Simulation summary

Formula, Space group, Method, Result
CdSiTeO₆, P3̄1c, r2SCAN shifted to the HSE06 gap, refractive index at 589 nm (across c) 1.92; refractive index at 589 nm (along c) 1.84
Fr₂BeTe₂, Ibam, r2SCAN+rVV10 shifted to the HSE06 gap, refractive index at 589 nm (along a) 2.33; refractive index at 589 nm (along b) 2.35; refractive index at 589 nm (along c) 2.44
PuH₂CP₂O₆, C2/m, r2SCAN shifted to the HSE06 gap, refractive index at 589 nm (at 20° from a) 1.81; refractive index at 589 nm (at 4° from b) 1.87; refractive index at 589 nm (at 44° from c) 1.91
CsBiMnCl₆, P312, r2SCAN+U+rVV10 shifted to the HSE06 gap, refractive index at 589 nm (across c) 1.83; refractive index at 589 nm (along c) 1.79